PBEsol gives InGa2AlO6 (R3, no. 146) an elastic-constant Debye temperature T_D of 596.1 K.
PBEsol gives Li2MgPb (Fm-3m) (on the lattice of Li2CdPb) a second-order elastic constant C44 of 41.20 GPa and a Hill-averaged Poisson ratio of 0.243.